Crystal	Space group	System	Method	Remark	Result
zinc-blende GaP	F-43m	vacancy of P next to interstitial H, charge -1, spin 1/2, about Cs symmetry, nucleus: P with 4 Ga at 2.35 to 2.42 Å, 5.78 Å from the atom with the most spin, mean of 2 alike	HSE06 hybrid DFT	the isotropic part lacks core polarization	³¹P principal hyperfine coupling constant (smallest in magnitude) 65.7 MHz; intermediate-magnitude principal value of the ³¹P hyperfine tensor 66.6 MHz; ³¹P HFC Azz (principal value of largest magnitude) 94.1 MHz
Fd-3m Si with [Mn_Si] = 1.5×10²¹ cm⁻³ (3.12% of lattice sites)	-	neutral dopants in a periodic supercell, undoped r2SCAN lattice parameters, without SOC	TASK on r2SCAN geometries	not checked against measurements; its carriers are neither clearly free nor bound; the valence band edge is ill-defined	mean energy of the minority-spin Mn d level in the valence band (above the valence band edge) -0.79 eV; bottom of the minority-spin Mn d level in the valence band (above the valence band edge) -1.23 eV; top of the minority-spin Mn d level in the valence band (above the valence band edge) -0.320 eV; filling of the minority-spin Mn d level in the valence band 100 %; share on Mn of the minority-spin Mn d level in the valence band 28 %
amorphous gallium zinc oxide with an atomic Ga:Zn ratio of 5:1	-	Ga atom (with a share of the trapped electrons; neighbours O at 1.85, 1.86 and 1.90 Å; nearest metal Ga at 2.39 Å; 3.2 Å from the defect) at interstitial H (charge -1; as a hydroxyl; nearest metals Ga at 2.5 Å, Ga at 2.5 Å, Ga at 2.5 Å, Zn at 2.6 Å and Ga at 3.2 Å)	HSE06 on r2SCAN geometries	such values missed their lab check; a learned potential made the glass; metals trap two of the electrons	C_Q(⁷¹Ga) -23.1 MHz; ηQ 0.70
amorphous gallium zinc oxide with an atomic Ga:Zn ratio of 2:1	-	Zn atom (bonded to 4 O; to 3 O without the defect; 3.81 Å from the defect) at an O vacancy (charge 0; the missing O was bonded to 2 Ga and 1 Zn; nearest metals Ga at 1.5 Å, Ga at 1.6 Å, Zn at 3.3 Å, Ga at 3.3 Å and Ga at 3.5 Å)	r2SCAN meta-GGA	such values missed their lab check; a learned potential made the glass	nuclear quadrupole coupling constant C_Q of ⁶⁷Zn 17.3 MHz; ηQ 0.48